Within r2SCAN, FeSn4 [I4/mmm] is found to have a magnetic moment of 0.36 μB per atom.
Within r2SCAN, Sc<sub>2</sub>Ti<sub>3</sub>Co<sub>2</sub> [C2/m, No. 12] is found to have a magnetic moment of 0.00 μB per atom.
Within r2SCAN+U+rVV10, MnAu<sub>2</sub>F<sub>8</sub> [P-1, No. 2] is found to have a magnetic moment of 0.00 μB per atom.
simple cubic bismuth was studied in r2SCAN+rVV10, where its magnetic moment equals 0.00 μB per atom.